DFT results

GGA-PBEsol run on ScIrGa2 (Cmcm, orthorhombic), (110) face, 7.7 Å thick film finished: surface energy = 1.9 J/m2
r²SCAN+SOC run on BaAu11Zn (C2/m, monoclinic), In at the Au position (next to 8 Au and 2 Zn), 4.55% In doping finished: density of states within about 0.4 eV of the Fermi energy = 0.270 states/eV per atom
HSE06 run on LaPd6Bi (P4/mmm, tetragonal), Ni at the Pd position (next to 4 La and 8 Pd), 1-in-24 replacement finished: density of states within about 0.4 eV of the Fermi energy = 0.291 states/eV per atom
r²SCAN+rVV10 run on Ti2Ir3Rh3 (P-6m2, hexagonal), neutral Ti monovacancy (site 1 of 2), supercell of 24 atoms finished: density of states within about 0.4 eV of the Fermi energy = 0.749 states/eV per atom